Simulation summary

## 4H-SiC (P6<sub>3</sub>mc), substitutional Cl impurity at the C site adjacent to a substitutional Mg impurity at the Si site, 4H polytype, charge -1, on the C site with 4 Si at 1.88 to 1.90 Å and the Si site with 4 C at 1.88 to 1.89 Å, atom: Si with 3 C at 1.85 Å and 3 Si at 2.46 to 2.48 Å, 2.6 Å from the defect
r2SCAN ΔSCF results
remark: such values missed their lab check; the frozen core may make Si's shifts 10 to 20% too large
Si 2p core-level shift relative to the same site in the perfect crystal: -1.43 eV
Si 2p core-level binding energy shift relative to the average over Si sites in the perfect crystal: -1.45 eV
Si 2p BE shift due to initial-state effects, relative to the same lattice site in the pristine bulk: -0.97 eV
final-state contribution to the Si 2p core-level shift relative to the same site in the perfect crystal: -0.46 eV

## S-substituted tetragonal HfO<sub>2</sub> (P42/nmc) with S on 1.56% of the anion sites, stress-free, Hf32O63S cell
r2SCAN+rVV10 results
remark: not checked against measurements; the tetragonal cell is distorted, and is tetragonal only on average; the cell is held, and may deform if free
average ion-clamped dielectric constant ε<sub>∞</sub>: 4.76

## amorphous oxide of Ga and Zn in the atomic ratio 2:1, O atom (bonded to 2 Ga and 1 Zn; 2.20 Å from the defect) at an O vacancy holding one H (charge +1; as H on metal; the missing O was bonded to 2 Ga and 1 Zn; nearest metals Ga at 1.9 Å, Zn at 2.0 Å, Ga at 2.5 Å, Ga at 2.5 Å and Zn at 3.5 Å)
LAK on r2SCAN geometries results
remark: such values missed their lab check; a learned potential made the glass; includes a lasting rearrangement of the glass
C_Q(¹⁷O): 4.44 MHz

## amorphous In-Ga-Zn oxide (In:Ga:Zn = 10:1:1), In atom (bonded to 5 O at 2.06 to 2.30 Å), defect-free, quenched sample 6
LAK on r2SCAN geometries results
remark: such values missed their lab check, which had only other elements; a learned potential made the glass
¹¹⁵In NQCC (C_Q): -187 MHz